[DFT (r2SCAN)] melt-quenched amorphous Fe0.65P0.22B0.13 (remark: a learned potential made the glass): mass density (ρ) = 6.742 g cm⁻³, average coordination number = 11.3, mean bond distance = 2.461 Å, ΔEf = -0.110 eV/atom
[r²SCAN+rVV10] glassy Zn0.66Ga0.34O1.17 (remark: a learned potential made the glass): mass density (ρ) = 5.333 g cm⁻³, modulus of elasticity = 91.1 GPa, average coordination number of the cations = 4.24, mean bond distance = 1.949 Å, ΔEf = -1.71 eV/atom
[DFT (r2SCAN)] melt-quenched amorphous Co0.73Fe0.15B0.12 (remark: a learned potential made the glass): mass density (ρ) = 8.353 g cm⁻³, average coordination number = 12.2, mean bond distance = 2.463 Å, ΔEf = 0.0582 eV/atom
[r²SCAN+rVV10] glassy silicon strontium oxynitride (Si0.94Sr0.06O0.721N0.813) (remark: a learned potential made the glass): mass density (ρ) = 2.947 g cm⁻³, modulus of elasticity = 159 GPa, average coordination number of the cations = 4.20, mean bond distance = 1.810 Å, ΔEf = -1.88 eV/atom
[r²SCAN+rVV10] amorphous Hf58Si25Al11Ti6 oxide (remark: a learned potential made the glass): mass density (ρ) = 6.553 g cm⁻³, modulus of elasticity = 120 GPa, average coordination number of the cations = 5.42, mean bond distance = 1.977 Å, ΔEf = -3.42 eV/atom
[r²SCAN+rVV10] glassy In0.41Sn0.37Al0.22O1.69 (remark: a learned potential made the glass): mass density (ρ) = 6.044 g cm⁻³, modulus of elasticity = 123 GPa, average coordination number of the cations = 5.50, mean bond distance = 2.057 Å, ΔEf = -2.05 eV/atom
[r²SCAN+rVV10] glassy Se0.54S0.31Ge0.08P0.07 (remark: a learned potential made the glass): mass density (ρ) = 3.401 g cm⁻³, modulus of elasticity = 11.1 GPa, average coordination number = 2.23, mean bond distance = 2.268 Å, ΔEf = -0.0109 eV/atom
[r²SCAN+rVV10] amorphous Sn74Si11W8In7 oxide (remark: a learned potential made the glass): mass density (ρ) = 6.095 g cm⁻³, modulus of elasticity = 112 GPa, average coordination number of the cations = 5.52, mean bond distance = 2.018 Å, ΔEf = -1.89 eV/atom
[r²SCAN+rVV10] glassy HfSiOx (Hf:Si = 55:45) (remark: a learned potential made the glass): mass density (ρ) = 5.913 g cm⁻³, modulus of elasticity = 95.1 GPa, average coordination number of the cations = 5.09, mean bond distance = 1.926 Å, ΔEf = -3.33 eV/atom
[r²SCAN+rVV10] glassy silicon boron zirconium oxynitride (Si0.76B0.16Zr0.08O1.646N0.183) (remark: a learned potential made the glass): mass density (ρ) = 2.463 g cm⁻³, modulus of elasticity = 69.0 GPa, average coordination number of the cations = 3.91, mean bond distance = 1.647 Å, ΔEf = -2.72 eV/atom
[r²SCAN+rVV10] glassy Zr0.81Y0.19Ox (remark: a learned potential made the glass): mass density (ρ) = 5.428 g cm⁻³, modulus of elasticity = 132 GPa, average coordination number of the cations = 6.53, mean bond distance = 2.163 Å, ΔEf = -3.71 eV/atom
[r²SCAN+rVV10] glassy Ta0.6Zr0.4O2.3 (remark: a learned potential made the glass): mass density (ρ) = 6.821 g cm⁻³, modulus of elasticity = 110 GPa, average coordination number of the cations = 6.01, mean bond distance = 2.039 Å, ΔEf = -3.26 eV/atom